| formula | space group | system | functional | remark | result |
|---|---|---|---|---|---|
| HfZrAg2 | - | (110) film, about 7 Å thick, with Ti for the outermost Zr | HISS | doubtful | workfunction 3.92 eV |
| calcium palladium gallium germanide Ca3Pd2Ga3Ge | No. 189 | (10-10) surface plane, slab thickness = 6.3 Å | HSE06 | - | workfunction 2.69 eV |
| Ba2GaSn6 | Fm-3m | (110) surface, 7.2 Å film | HSE06 | - | workfunction 3.34 eV |
| hafnium tantalum niobium nitride HfTaNb4N6 | No. 187 | - | PBEsol | - | E_form -1.38 eV/atom |
| hafnium niobium molybdenum carbide HfNb2MoC4 | No. 12 | - | AM05 | - | density of states within about 0.2 eV of the Fermi energy 0.422 states/eV per atom |
| Pt3Se4Te2 | - | bismuth substituting for platinum (BiPt) (next to 3 Se and 3 Te) in a sheet, substituted fraction x = 1/9 | LDA | doubtful | electron affinity 4.97 eV |
| Cr2GaSe4 | Fd-3m | - | MS-PBEl | - | density of states within about 0.4 eV of the Fermi energy 0.321 states/eV per atom; spin polarisation in the vicinity of the Fermi level 26.11 %; maximum site-projected spin moment 3.153 μ_B |
| InGa7Te3Se5 | P3m1 | Sn substituting for Ga (site 3 of 7), 1 in 21 | LDA | doubtful | cell spin magnetic moment 0.000 μ_B; maximum site-projected spin moment 0.000 μ_B |
| MoOCl3 | No. 5 | nitrogen substituting for oxygen (NO), substituted fraction x = 1/6 | r²SCAN+rVV10 | - | substitution energy E_sub 2.81 eV |
| MgAl2O4 spinel | Fd-3m | Cu substituting for Mg, 1 in 8 | r2SCAN | doubtful: the run may have ended in a false, metastable or unconverged electronic or spin state | maximum site-projected spin moment 0.670 μ_B |
| francium yttrium fluoride FrY2F7 | No. 65 | neutral yttrium self-interstitial (Y(i)), supercell size: 30 atoms | r2SCAN | - | cell spin magnetic moment 1 μ_B; maximum site-projected spin moment 0.232 μ_B |
| MgCdZn4S6 | R3 | neutral Cd vacancy, 48-atom cell | MGGAC | - | cell spin magnetic moment 1.994 μ_B; maximum site-projected spin moment 0.248 μ_B |
| (101)-oriented intermetallic Sc5PtIn4 surface | No. 123 | slab thickness = 9.6 Å | HSE12s | - | calculated band-gap energy 0.00 eV |
| Sr4Al3In | Pm | - | r2SCAN | - | mass density 2.966 g/cm^3; mean nearest-neighbor separation 3.034 Å; lattice parameter along the a axis 7.922 Å; lattice parameter b 4.567 Å; unit-cell edge length c 8.855 Å; β (conventional cell) 107.3 ° |
| Pt5S3Se5Te2 | No. 156 | arsenic substituting for sulfur (AsS) (site 3 of 3), substituted fraction x = 1/9 | HSE06+D3(BJ) | doubtful: it includes the strain energy of another functional's geometry | substitution energy E_sub 0.21 eV |
| Ti3In2 | - | (10-11) film, about 8 Å thick ({411} on the underlying cubic axes), with Tl for the outermost In | PBEsol | - | magnetization M 0.25 μ_B/atom |